Calculated properties

According to AM05, a H_i× center in Au-Cu-Sn compound AuCu7Sn8 (space group P2/m, monoclinic) (32-atom cell, from the pure elements) (remark: doubtful: it includes the strain energy of another functional's geometry) has a formation enthalpy of 0.71 eV. According to rMS-RPBEl, the Yb-Ni-Sn-Pb compound Yb4Ni8Sn3Pb (space group P4/mmm, tetragonal) (remark: doubtful) has an average DOS within approximately ±0.4 eV of the Fermi level of 0.632 states/eV per atom. At the HSE06 level, Sr4Hf2Ti2O11 (space group Pm) (remark: doubtful: it includes the strain energy of another functional's geometry) shows a mixing enthalpy with respect to Pmm2 Sr4Ti4O11 and Pmm2 Sr4Hf4O11 of 12.08 meV per atom. At the BLYP level, a neutral Pt-on-Nb antisite (8-fold site) in Nb5Pt3O (space group P63/mcm) (36-atom cell, from the pure elements) (remark: doubtful: it includes the strain energy of another functional's geometry) shows a formation enthalpy of 0.30 eV.